First-principles data

r²SCAN+rVV10 gives pyridine adsorbed on α-quartz SiO2(0001) with 9.7 F per nm² (molecularly adsorbed at 0.70 per nm²) an adsorbate charge state from Bader charge analysis (net charge, electron gain negative) of 0.09 e and a vacuum level shift upon adsorption of -1.28 eV.
TASK gives B_Si–H near the SiO₂-on-Si(001) interface, model 2 (0.6 Å deep in a-SiO₂, measured from interface 1) (remark: one site in one model; one charge is only metastable; the same calculation in HSE06 missed its lab check) an E(+2/+1) − EV, with EV of Si of -0.25 eV, an E(+2/0) − EV, with EV of Si of -1.29 eV and an E(+1/0) − EV, with EV of Si of -2.33 eV.
HSE06 gives a Ti–Sc defect pair (TiSi–ScSi) in 4H-SiC (4H polytype, charge 0, spin 1/2, on the quasi-cubic site of Si and the quasi-cubic site of Si, about C1 symmetry, nucleus: Si with 4 C at 1.86 to 1.88 Å, 1.86 Å from the atom with the most spin, mean of 2 alike) (remark: the isotropic part lacks core polarization) a smallest-magnitude principal value of the ²⁹Si hyperfine tensor of 27.7 MHz, a ²⁹Si principal hyperfine coupling constant (intermediate in magnitude) of 28.4 MHz and a ²⁹Si principal hyperfine coupling constant of largest magnitude of 29.7 MHz.
r²SCAN-D4/SMD//B3LYP-D4 predicts that the aqueous cleavage of the Si-N bond of Si(NHSiH3)F2-NHSiH3 (a cluster model of silicon nitride) by two HF (3 further explicit waters, etchant at 1 mol/L, its parts already together, an alternative to the lowest path found, associative path) (remark: this method missed its lab check; rough, as a constrained structure stands in for a saddle; ωB97M-V's Si-N barriers are far below those from measured etch rates) has an overall free-energy barrier ΔG‡ (25 °C, largest climb from the reactants or any earlier minimum) of 47.8 kJ mol⁻¹.
harmonic transition-state theory on r²SCAN+rVV10//rev-vdW-DF2 predicts that SiH₄* → SiH₃* + H* on the Ni-terminated (100) surface of δ-Ni₂Si (b < a < c setting) with 2.9 CH₂CHCH₂/nm² preadsorbed (slab area 1.05 × 10⁻¹⁴ cm² per cell) (remark: the same calculation in rev-vdW-DF2 missed its lab check on clean surfaces' barriers; the layer rearranges into a higher form than its reference, and a lower one may exist; no saddle was found on the path) has a log10 of the reverse rate constant in s⁻¹ at 300 °C, per site at unit coverages of 11.4 and a log10 of the unblocked reaction probability per gas-surface encounter at 300 °C (no blocking by the layer) of 0.0.
r²SCAN+rVV10 with HSE06 band edges predicts that Si on S's site in Ge4SeS3 (P-1) (an ordered alloy, on the 2i site with 3 Ge neighbours at a mean 2.44 Å) (remark: a charge may not be stable; such peaks were too low in GaN) has an emission maximum assuming radiative electron capture by a center of charge -1 of 0.76 eV.
r²SCAN+rVV10//rev-vdW-DF2 gives O* on Ru(0001) with 11.8 pre-adsorbed F* per nm² (slab area 1.02 × 10⁻¹⁴ cm² per cell) (remark: the same calculation in rev-vdW-DF2 missed its lab check on clean surfaces) a reaction energy of formation from gaseous H₂O and gaseous H₂ of 0.47 eV and a coverage-induced change in adsorption energy from the clean surface (positive if weaker) of 1.19 eV.
r²SCAN ΔSCF on r²SCAN+rVV10 geometries gives a C atom (bonded to 3 H and O) of intact adsorbed MeOH on clean Cu₂O(111) (coverage = 0.81/nm2) (remark: its lab check passed, but had no case like this; another termination may be more stable; the surface is metastable, as it has a lower form; includes a rearrangement of the slab; less sure, as electrons probably drifted into a level that the hole pulls down) a C 1s BE (vs. E_vac of the adsorbate-free surface, one-point calibration to experiment) of 292.02 eV.
ωB97M-V//ωB97X-D3(BJ) gives the gas-phase dissociation V(NtBu)Br3⁻ → V(NtBu)Br2⁻ + Br (remark: not checked against measurements; far from the other functionals; the double hybrid and the other functionals disagree) a dissociation energy at 0 K of 3.23 eV.
RPBE gives an adsorbed indium cluster of 5 atoms on clean TiC(100) (non-reacted adsorption configuration) (remark: the same calculation in r2SCAN+rVV10 missed its lab check; a larger cell may hold a lower, longer shape) an E_upright/heaped − E_flat of 0.32 eV.
HSE06 on r²SCAN geometries gives an O atom (bonded to 2 Ga and 1 Zn; 3.03 Å from the defect) at interstitial H (charge +1; as a hydroxyl; nearest metals Ga at 2.3 Å, Ga at 2.5 Å, Ga at 2.5 Å, Ga at 2.9 Å and Zn at 3.0 Å) in amorphous oxide with a metal composition of In:Ga:Zn = 2:3:1 (remark: such values missed their lab check; a learned potential made the glass; includes a lasting rearrangement of the glass) an oxygen-17 quadrupolar coupling C_Q of 5.20 MHz.
r²SCAN+rVV10//rev-vdW-DF2 predicts that the O-precovered Rh(211) slab (5.6 O atoms/nm²) with adsorbed Rh(acac)3 (1.78 nm² cell, acac: acetylacetonate) (remark: the same calculation in rev-vdW-DF2 missed its lab check on clean surfaces; the slab's lower magnetic state isn't used) has an Ead (negative = bound) of -1.95 eV and a coverage-induced change in adsorption energy from the clean surface (positive if weaker) of 1.54 eV.
DD-r²SCAN predicts that C on O's site next to a vacancy of O in alpha-Al2O3 (R-3c) (net spin 0 μB at charge 0 and 1 μB at charge -1) (remark: a lower electronic state was found; such values missed their lab check) has a vertical emission energy for radiative capture of an electron by the defect in charge state 0 of 2.58 eV, an E_opt (vertical), electron photoionization to the conduction band from charge -1 of 5.54 eV, a vertical PL energy, valence band hole captured by the defect at q = -1 of 4.61 eV and a vertical photoionization energy for hole emission from charge state 0 of 7.57 eV.
r2SCAN predicts that an O atom (bonded to 3 In and 1 Ga; 2.45 Å from the defect) at an O vacancy (charge +2; the missing O was bonded to 2 In and 2 Ga; nearest metals Ga at 2.0 Å, Ga at 2.1 Å, In at 2.6 Å, In at 2.7 Å and In at 3.6 Å) in amorphous indium gallium oxide with an atomic In:Ga ratio of 3:1 (remark: not checked against measurements; a learned potential made the glass; without the cell's charged background, about 0.2 eV higher per unit of positive charge; with the core hole its sign may differ) has an O 1s BE shift (initial state only) vs. mean O BE of the defect-free film of 0.37 eV and an initial-state oxygen 1s core-electron binding energy minus that of the same atom without the defect of 0.37 eV.
r²SCAN+rVV10 predicts that the band of the C-C stretch of CH bonded to two C and Mo (mixed with the bend of CH bonded to two C and two Mo; C-C stretch of CH bonded to two C and two Mo; the 2nd highest in wavenumber of 3 such; one mode per cell) at the reacting site after the step C5H5* → C5H4* + H* (earlier: Cp is adsorbed alone) on Mo(110) (clean) (computational cell 1.1 nm² in area) (remark: the product may have lower forms) has an avg. bond length (stretching bonds) of 1.433 Å, a bond-parallel Cartesian force constant k∥ between the two bonded atoms of 25.6 eV/Å² and a weight of the assigned motion in the band of 43 %.
r²SCAN ΔSCF on HSE06+D3(BJ) geometries gives a Hf atom (bonded to 6 O at 1.99 to 2.21 Å and 1 Cl at 2.64 Å; bonded to the added Cl; 2.3 Å into the amorphous HfO2 from the interface) at an O dangling bond (backed by two Hf) with Cl in place of the O (charge 0; 0.9 Å into the amorphous HfO2 from the interface) in a stack of a-HfO₂-coated WSe₂ monolayer (remark: atoms' shifts narrowly missed their lab check; one small model of the interface; the frozen core made Hf's shifts 21% too large in test molecules) a Hf 4f chemical shift relative to the same atom in the absence of the defect of -0.15 eV.
HSE06 predicts that C on O's site in monoclinic ZrO2 (P21/c) (on the O site with 3 Zr neighbours at a mean 2.09 Å, net spin 1 μB at charge +1 and 0 μB at charge 0, in a metastable form at charge 0) (remark: one charge is never the lowest (negative U); such barriers missed their lab check, and real ones can be far lower) has a classical electron capture barrier at charge +1 from the configuration coordinate diagram of 0.18 eV and a Marcus barrier for electron capture in charge state +1 of 0.14 eV.
PBEsol predicts that Sbᵢ migration in cubic BN (path: the lowest for long-range travel, charge +3) (remark: depends on the cell's size; a rival form or path lies close; not checked against measurements) has a migration volume (positive if pressure raises the barrier) of 6.1 Å3, a dE_m/dε for in-plane biaxial strain, (001) plane (ε > 0 in tension, min. over orientations) of -582 meV/%, a dE_m/dε for in-plane biaxial strain, (001) plane (ε > 0 in tension, max. over orientations) of 142 meV/%, a lower limit over orientations of the slope of hopping barrier versus tensile strain, uniaxial loading along [110] of -427 meV/% and a (∂Em/∂ε)_max over orientations, uniaxial stress along [110], tension positive of 84 meV/%.
r²SCAN ΔSCF on HSE06 geometries predicts that an O atom (bonded to 2 Si at 1.60 Å with an angle of 152°; 2.6 Å from the defect's centre; 2.9 Å into the amorphous SiO2 from the SiO2/HfO2 interface nearest the channel's upper face) at interstitial O (charge 0; 1.1 Å into the amorphous SiO2 from the Si/SiO2 interface at the channel's upper face) in a stack of HfO₂/SiO₂/(001) Si heterostructure (remark: atoms' shifts narrowly missed their lab check; one small model of the interface; atoms move off their sites) has a ΔEB(O 1s) relative to the average inside the defect-free amorphous SiO₂ on the upper channel surface of -0.05 eV.
r²SCAN + one-dimensional multiphonon theory with HSE06 coupling gives Sb at the Hf position (SbHf) in HfZrO₄ (No. 7) (M_tot = 1 μ_B at q = -2, M_tot = 0 μ_B at q = -3, metastable state at q = -3) (remark: one charge is never the lowest (negative U); the same atoms are lower as another defect; from an extrapolated curve; such values missed their lab check badly, and real capture can be far faster) an electron capture cross-section σn at 300 K via direct multiphonon emission, defect charge q = -2 before capture of 5.4e-22 cm².
r²SCAN with HSE06 band edges gives interstitial P (Pᵢ) in ZrSiO₄ (No. 141) (optimal growth conditions for doping, P at 0 eV on a chemical-potential scale where the pure element is 0) (remark: a lower state may be missing; not checked against measurements) an energy of formation for net charge +1 with the electron chemical potential at the VBM of 3.41 eV, an energy of formation for net charge 0 with the electron chemical potential at the VBM of 7.42 eV, an energy of formation for net charge -1 with the electron chemical potential at the VBM of 11.22 eV, an energy of formation for net charge -2 with the electron chemical potential at the VBM of 16.75 eV, an energy of formation for net charge -3 with the electron chemical potential at the VBM of 21.38 eV and an energy of formation for net charge -4 with the electron chemical potential at the VBM of 27.96 eV.
HSE06 gives B on Si's site next to N on O's site in Si2N2O (Cmc21) (charge -1, spin 1/2, about C1 symmetry, nucleus: N with 3 Si at 1.71 to 1.74 Å, 2.72 Å from the atom with the most spin) a PAW-sphere p spin population of the atom of 0.024 electrons.
r2SCAN gives an extra Ru atom in amorphous GeO2 (charge +2, mean over cells' lowest sites) (remark: this method missed its lab check; a learned potential made the glass) a shortest interatomic distance from Ru of 2.10 Å.
HSE06 gives a W–N defect pair (WIn–NO) in cubic In₂O₃ (most favourable atomic arrangement for each defect charge) (remark: not checked against measurements) a ΔE^f (q = +2, EF = Ev, hydrostatic, ΔV/V0 = -1.5%) of -25 meV, a ΔE^f (q = +2, EF = Ev, hydrostatic, ΔV/V0 = +1.5%) of 21 meV, a ΔEf at -2% biaxial strain in the (001) plane, lowest-energy defect orientation, q = +2, EF = E_VBM of 14 meV, a ΔEf at +2% biaxial strain in the (001) plane, lowest-energy defect orientation, q = +2, EF = E_VBM of 45 meV, a change in defect formation energy at -1% strain under uniaxial stress along [110] for charge state +2, most favorable orientation, Fermi level at the VBM of -10 meV and a change in defect formation energy at +1% strain under uniaxial stress along [110] for charge state +2, most favorable orientation, Fermi level at the VBM of -14 meV.
HSE06 on r²SCAN geometries gives a Ga atom (bonded to 4 O; 3.35 Å from the defect) at an O vacancy with one H 4.0 Å away (charge -1; as H on metal; the missing O was bonded to 1 Ga and 2 Zn; the metals nearest to the vacant site are Zn at 1.4 Å, Zn at 1.7 Å, Ga at 2.1 Å, Ga at 3.1 Å and Zn at 3.2 Å) in amorphous gallium zinc oxide with an atomic Ga:Zn ratio of 1:2 (remark: such values missed their lab check; a learned potential made the glass; metals trap two of the electrons, and in HSE06 such forms are almost never as stable as charge +1; the sign means little, as η is near 1) a ⁷¹Ga quadrupole coupling C_Q (eQV_zz/h) of -16.5 MHz.
LAK ΔSCF on r²SCAN geometries predicts that a metal with a share of the trapped electrons at interstitial H (charge -1; with two electrons trapped on metals) in amorphous oxide with a metal composition of In:Ga:Zn = 4:1:1 (remark: not checked against measurements; a learned potential made the glass; some sites may ionize in a larger cell; some sites aren't minima in HSE06; most sites include a lasting rearrangement of the glass; most sites are probably less stable than at charge +1) has a dispersion (1 s.d.) of indium 3d core-level shifts among the 46 such sites occupied by indium of 0.33 eV.
rev-vdW-DF2//r²SCAN+rVV10 gives the reaction SiH4 → SiH3* + H* (dissociative adsorption) on uncovered Cu(110) surface (slab model with a 1.08 nm² lateral cell) (remark: not checked against measurements) a pre-reaction adsorption energy, negative when bound of -0.59 eV, an energy of reaction, from isolated reactants to product of -0.76 eV and a best-site reaction energy, separated reactants to product (best of the sites found) of -1.10 eV.
r²SCAN molecular dynamics predicts that a recoiling S atom in WS₂ (2H phase, PKA bonded to 3 W atoms, 150-atom cell at 0 K, r2SCAN+rVV10 lattice constants, PKA launched ~3° off [0001̄] and 128° from the vector to a bonded neighbour, aimed 0.2 Å wide of the W atom 4.7 Å in front) (remark: not checked against measurements) has a stored energy of the relaxed damage for a recoil energy of 9.09 eV of 6.51 eV and a stored energy of the relaxed damage for a recoil energy of 9.95 eV of 6.50 eV.
LDA on r²SCAN+rVV10 geometries gives a substrate-free ZrO₂ film with a thickness of 6 cation layers, cut parallel to the (001) plane of the polar Pca21 crystal (polar axis along c, 1×2 supercell, positive face with 2 added OH⁻ and negative face with 2 added H⁺, 1 substitutional Y on Zr and 1 interstitial H per 53 Å² cell, dopants in the outermost cation plane on the positive side) (remark: the same calculation in r2SCAN+rVV10 missed its lab check; includes a lasting rearrangement of the host) an Y segregation energy relative to the slab centre (negative if favourable) of -0.817 eV per Y.
PBEsol on rescaled r²SCAN geometries gives a free-standing 0.66 nm thick (112) film of NbP (No. 109) (6-atomic-layer slab, asymmetric termination, ordered F adsorption on the Nb-terminated top side at a coverage of 3.4 × 10¹⁴ atoms/cm²) (remark: not checked against measurements) an E_ads per F atom (vs. ½ F₂, negative = exothermic, ZPE excluded) of -4.78 eV.
PBEsol on HSE06 geometries predicts that interstitial H (charge +1; 4.0 Å into the β-Ga2O3 from the interface; nearest its centre are H at 0.0 Å, O at 1.0 Å and O at 2.3 Å) in a stack of amorphous Al2O3 on β-Ga2O3(-201) (remark: atoms' shifts narrowly missed their lab check; one small model of the interface; the glass has partly ordered) has an initial-state contribution to the defect-induced O 1s binding-energy shift ΔEB of an individual atom 2.6 Å from the defect center (algebraically lower of 2 distinct shifts at that distance) of 0.34 eV, a defect-induced ΔEB(O 1s) (initial state, one atom 2.6 Å from the defect center, higher of 2 distinct values there) of 0.40 eV, an initial-state Ga 2p BE with the defect minus that without it, for one atom 2.7 Å from the defect center of 0.63 eV, an initial-state Ga 2p BE with the defect minus that without it, for one atom 2.8 Å from the defect center of 0.34 eV, a mean initial-state O 1s core-level shift (CLS) in binding energy due to the defect for 2 atoms at 3.0 Å from its centre of 0.38 eV and an initial-state Ga 2p BE with the defect minus that without it, for one atom 3.1 Å from the defect center of 0.32 eV.
PBEsol ΔSCF on r²SCAN+rVV10 geometries predicts that a C atom (bonded to H, O and 2 C) of intact adsorbed AlMe2(OiPr) on β-phase Si₃N₄(0001) with F and NH densities of 6.0 and 6.0 per nm² (coverage = 0.67/nm2) (remark: not checked against measurements; at best metastable, as a reacted form is lower) has a C 1s XPS chemical shift vs. C bonded to H, O and 2 C in gaseous dimethylaluminium isopropoxide of -0.90 eV.